compound	symmetry	system	theory	mean nearest-neighbour distance of Cl [Å]	mean nearest-neighbour distance of Br [Å]
Al2 Br1 Cl1 S1 Se1	Pm, #6	1:1 superlattice	HSE06+D3	2.077	2.231